Computed values

We ran r2SCAN+rVV10 on W2MoSe2S4 (space group P-6m2) (remark: has imaginary modes) and found that its most imaginary phonon frequency is -10 cm-1 and its highest phonon frequency is 434 cm-1. When BaAg2TiSe3S (space group P1) is calculated with r2SCAN+rVV10 and r2SCAN (remark: signs depend on the cell's orientation), the piezoelectric strain coefficient (d31) is 5.4 pC/N, the piezoelectric strain coefficient (d32) is 3.8 pC/N, the piezoelectric strain coefficient (d33) is -6.2 pC/N, the piezoelectric strain coefficient (d34) is -5.8 pC/N, the piezoelectric strain coefficient (d35) is 3.5 pC/N and the piezoelectric strain coefficient (d36) is 18.6 pC/N.